clean anatase-TiO₂(101) slab, surface Ti atom (bonded to 5 O, and to O of the adsorbate; 0.7 Å below the adsorbate-free surface's top heavy atom) beside intact adsorbed HCOOH, adsorbed at a surface density of 0.86 × 10¹⁴ per cm² by PBEsol ΔSCF on r2SCAN+rVV10 geometries (remark: less sure for a transition metal in a compound) -> XPS chemical shift of Ti 2p3/2 from the substrate component 0.13 eV
gaseous RuBr2(CO)⁻, anion of: dibromo(carbonyl)ruthenium by ωB97M-V//ωB97X-D3(BJ) -> ground-state spin multiplicity (2S + 1) 2
bare (100) facet of MgO, reaction Mg* + 2 Hacac(g) → Mg vacancy holding 2 H + Mg(acac)2(g) at a top Mg atom (originally bonded to 5 O), cell area 1.41 nm² by rev-vdW-DF2//r2SCAN+rVV10 (remark: r2SCAN+rVV10 missed its lab check on which materials etch) -> overall reaction energy, normalized per atom removed -0.03 eV
reaction WCp2* → W(Cp)* + (Cp)* on W(110) by harmonic transition-state theory on rev-vdW-DF2 (remark: this method missed its lab check on barriers) -> log10 of the forward rate constant in s⁻¹ at 200 °C 2.9, log10 of the forward rate constant in s⁻¹ at 300 °C 4.7, log10 of the forward rate constant in s⁻¹ at 400 °C 6.0, log10 of the site-normalized backward rate constant in s⁻¹ at unit coverages, 300 °C 5.7
a-InGaZnO₄ cooled at a rate of 270 × 10¹² K/s, Zn atom (bonded to 5 O; 2.51 Å from the defect) at interstitial H (charge +1; as a hydroxyl; nearest metals Zn at 2.4 Å, Zn at 2.5 Å, Zn at 2.6 Å, Ga at 2.6 Å and In at 2.6 Å) by HSE06 on r2SCAN geometries (remark: such values missed their lab check; a learned potential made the glass) -> QCC C_Q for Zn-67 15.3 MHz
the gas-phase dissociative ionization e⁻ + PhCOOH → C7H5O (SMILES O=[C]c1ccccc1) + OH⁺ + 2 e⁻, parent molecule: benzoic acid by CCSD(T)//ωB97X-D3(BJ) -> thermochemical threshold Eth(0 K) 17.57 eV
dissociative ionization of gaseous CH₂FCH₂ by electron impact to give rearranged CH₂FCH⁺, neutral H and 2 outgoing electrons, parent molecule: 2-fluoroethyl radical by CCSD(T)//ωB97X-D3(BJ) (remark: not checked against measurements) -> thermochemical threshold Eth(0 K) 11.65 eV
gaseous BH2(SiMe3)⁻, doublet, anion of: (trimethylsilyl)borane by ωB97X-D3(BJ) -> stockholder (Hirshfeld) charge on B -0.33 e, Hirshfeld charge q per single-atom H ligand on the central B -0.14 e, Hirshfeld charge on the trimethylsilyl ligand -0.40 e, integrated spin density on the B atom (Hirshfeld partitioning) 0.63, Hirshfeld spin population of each monatomic H ligand on the central B 0.05, Hirshfeld spin population on the trimethylsilyl ligand 0.27